DFT results

crystal & symmetry & case & method & ⟨d$_{NN}$⟩ [Å] & film thickness t from the outermost nuclear positions [Å] & shortest interatomic distance [Å] \\
\hline
Fe5CoNi2 & Cmm2 & (010) surface, 9.6 Å film & GGA-PBEsol & 2.398 & 7.808 & 2.332 \\